Calculated properties

Calculations on a P substitutional on Al in YAl3N4 [Cm, no. 8] (ordered alloy, substitution at a 2a site surrounded by 4 nitrogen atoms on average 1.96 Å away, with phosphorus and aluminum chemical potentials of 0 and 0 eV referenced to the pure elements) with r2SCAN with HSE06 band edges (remark: an unsure finite-size correction; not checked against measurements) yield a formation energy with Fermi level at valence band top (charge -4) of 17.25 eV. Calculations on Cu on Sc's site in cubic Sc2O3 [Ia-3] (on the 8a site with 6 O neighbours at a mean 2.12 Å, in the growth that favours it most, with chemical potentials relative to the elements of -0.47 eV for Cu and -8.01 eV for Sc) with r2SCAN with HSE06 band edges (remark: not checked against measurements) yield a formation energy with Fermi level at valence band top (charge +2) of -0.06 eV, a formation energy with Fermi level at valence band top (charge +1) of 0.47 eV, a formation energy with Fermi level at valence band top (charge 0) of 1.29 eV, a formation energy with Fermi level at valence band top (charge -1) of 3.57 eV, a formation energy with Fermi level at valence band top (charge -2) of 7.34 eV and a formation energy with Fermi level in mid gap of 0.72 eV. With r2SCAN with HSE06 band edges, we obtain for interstitial P in ordered Hf0.5Zr0.5O2 [P2_1, no. 4] (chemically ordered alloy, growth conditions giving the lowest formation energy, Δμ(P) = 0 eV with respect to elemental P) (remark: a lower state may be missing; the guest may have taken a host atom's site; not checked against measurements) a formation energy with Fermi level at valence band top (charge -3) of 17.52 eV. Calculations on Ag on C's site in 4H-SiC [P63mc] (on the 2b site with 4 Si neighbours at a mean 1.88 Å, in the growth that favours it most, with chemical potentials relative to the elements of 0 eV for Ag and -0.59 eV for C) with r2SCAN with HSE06 band edges (remark: not converged with the cell's size; an unsure finite-size correction; not checked against measurements) yield a formation energy with Fermi level at valence band top (charge +3) of 2.92 eV. Calculations on a F substitutional on Te in ZnTe (under the most favourable growth conditions for the dopant, Δμ_F = -3.94 eV and Δμ_Te = -1.07 eV relative to the elemental phases) with r2SCAN+rVV10 with HSE06 band edges (remark: not checked against measurements) yield a formation energy with Fermi level at valence band top (charge +1) of 0.80 eV, a formation energy with Fermi level at valence band top (charge -1) of 3.34 eV and a formation energy with Fermi level in mid gap of 1.96 eV. With r2SCAN with HSE06 band edges, we obtain for interstitial N in YAG (Y3Al5O12) [Ia-3d, no. 230] (at the chemical-potential limit giving the lowest formation energy, Δμ(N) = -1.03 eV (elemental reference)) (remark: a lower state may be missing; not checked against measurements) a formation energy with Fermi level at valence band top (charge +2) of 2.12 eV, a formation energy with Fermi level at valence band top (charge 0) of 6.30 eV, a formation energy with Fermi level at valence band top (charge -1) of 9.71 eV, a formation energy with Fermi level at valence band top (charge -3) of 19.00 eV and a formation energy with Fermi level in mid gap of 6.30 eV. Calculations on a B substitutional on O in cubic Dy2O3 (μ_B = 0 eV and μ_O = 0 eV, referenced to the elements) with r2SCAN with HSE06 band edges (remark: the guest's 4f shell is frozen; not checked against measurements) yield a formation energy with Fermi level at valence band top (charge +3) of -2.45 eV, a formation energy with Fermi level at valence band top (charge +2) of 1.05 eV, a formation energy with Fermi level at valence band top (charge +1) of 5.22 eV, a formation energy with Fermi level at valence band top (charge 0) of 9.27 eV, a formation energy with Fermi level at valence band top (charge -1) of 13.68 eV and a formation energy with Fermi level at valence band top (charge -2) of 18.91 eV. With r2SCAN with HSE06 band edges, we obtain for a P substitutional on O in ferroelectric orthorhombic HfO2 (4a Wyckoff site, 3 Hf + 1 O neighbours at a mean 2.21 Å, growth conditions most favourable to the defect, Δμ_P = -0.16 eV, Δμ_O = -4.32 eV) (remark: not checked against measurements) a formation energy with Fermi level at valence band top (charge +3) of -4.18 eV, a formation energy with Fermi level at valence band top (charge +2) of -1.04 eV, a formation energy with Fermi level at valence band top (charge +1) of 1.31 eV, a formation energy with Fermi level at valence band top (charge 0) of 4.51 eV, a formation energy with Fermi level at valence band top (charge -1) of 7.77 eV and a formation energy with Fermi level in mid gap of 4.36 eV. With r2SCAN with HSE06 band edges + a hydrogenic model with r2SCAN's band mass, we obtain for a Gd substitutional on Zn in ZnInGaO4 [R3m, no. 160] (under the most favourable growth conditions for the dopant, Δμ_Gd = -4.96 eV and Δμ_Zn = -0.21 eV relative to the elemental phases) (remark: the guest's 4f shell is frozen; not checked against measurements) a formation energy with Fermi level at valence band top (charge 0) of 1.17 eV. With r2SCAN+rVV10 with HSE06 band edges, we obtain for a Li substitutional on Ge in α-GeTe (under the most favourable growth conditions for the dopant, Δμ_Li = -1.77 eV and Δμ_Ge = 0 eV relative to the elemental phases) (remark: not checked against measurements) a formation energy with Fermi level at valence band top (charge -1) of 0.13 eV and a formation energy with Fermi level in mid gap of -0.23 eV. With r2SCAN with HSE06 band edges + a polaron self-interaction correction, we obtain for a Ge substitutional on Ti in rhombohedral BaTiO3 (under the most favourable growth conditions for the dopant, Δμ_Ge = 0 eV and Δμ_Ti = -4.55 eV relative to the elemental phases) (remark: not checked against measurements) a formation energy with Fermi level at valence band top (charge +1) of 0.21 eV. Calculations on interstitial C in ordered GeSe0.75S0.25 [P-1, no. 2] (chemically ordered alloy, growth conditions giving the lowest formation energy, Δμ(C) = 0 eV with respect to elemental C) with r2SCAN+rVV10 with HSE06 band edges (remark: a lower state may be missing; the defect may not keep this charge in a larger cell; not checked against measurements) yield a formation energy with Fermi level at valence band top (charge +3) of 3.89 eV. With r2SCAN with HSE06 band edges, we obtain for a K substitutional on Si in alpha-Si3N4 (Wyckoff position 6c, coordinated by 4 N at an average distance of 1.74 Å, most favourable growth conditions, Δμ_K = -0.49 eV and Δμ_Si = -1.6 eV relative to the elemental phases) (remark: not converged with the cell's size; an unsure finite-size correction; not checked against measurements) a formation energy with Fermi level at valence band top (charge -3) of 15.40 eV. With r2SCAN with HSE06 band edges, we obtain for a Na substitutional on In in ordered In0.125Al0.875N [Cm, no. 8] (ordered alloy, Δμ_Na = -0.84 eV and Δμ_In = 0 eV relative to the elemental phases) (remark: an unsure finite-size correction; not checked against measurements) a formation energy with Fermi level at valence band top (charge -2) of 8.35 eV. Calculations on Rh on Zr's site in monoclinic ZrO2 [P21/c] (in the growth that favours it most, with chemical potentials relative to the elements of -0.32 eV for Rh and -8.68 eV for Zr) with r2SCAN with HSE06 band edges (remark: a lower state may be missing; not checked against measurements) yield a formation energy with Fermi level at valence band top (charge +5) of -0.41 eV and a formation energy with Fermi level at valence band top (charge +3) of -0.48 eV. With r2SCAN with HSE06 band edges, we obtain for interstitial Pd in quartz (SiO2) [P3_221, no. 154] (at the chemical-potential limit giving the lowest formation energy, Δμ(Pd) = 0 eV (elemental reference)) (remark: a lower state may be missing; an unsure finite-size correction; not checked against measurements) a formation energy with Fermi level at valence band top (charge +3) of -1.09 eV and a formation energy with Fermi level at valence band top (charge +2) of -1.59 eV.